Simulation summary

Formula & Case & Functional & Remark & Free-surface segregation energy from its most stable form, off the lattice sites beside an empty Cu site, in bulk CuAl2 (negative if bound) (solute on the CuAl2 fracture surface) [eV] \\
\hline
S substituting for Cu at the coincidence interface of Al-terminated θ-CuAl2(001) with Ti(0001) & 1 solute per 1.08 nm², 3:15 surface unit cell match, twist angle 15°, Ti strain 0.1% and -3.6% & r²SCAN & not checked against measurements; an idealized interface, with no sites tried inside the Ti; the partner has distorted; the host has moments that may be an artifact; the interface was relaxed in a higher electronic state; the conductor would break within itself first; the fracture surfaces are metastable & -2.40 \\